model W native-oxide surface (amorphous WO3, 4.1 OH sites/nm²) with respect to amorphous SiO2 (4.1 OH sites/nm²), initial uptake of bis(2,4-dimethylpentadienyl)ruthenium with no inhibitor, under 10 Pa of precursor
functional: transition-state theory on HSE06-D3(BJ)//r2SCAN+rVV10 (no better than guessing on published processes)
remark: r2SCAN+rVV10 missed its lab check on sticking probabilities; first steps on ideal surfaces, not a film's selectivity; one patch of a glass that a learned potential made; the limits are for a further step that takes 1 s or no time; the slab has a lower form; this approach missed its lab check on selectivity; uptake on SiO2 is rough
lower bound of log10 of the oxidized-W-to-SiO2 uptake-rate ratio at 150 °C: 0.0
upper bound of the log10 uptake-rate ratio of oxidised W to SiO2 at 150 °C: 9.0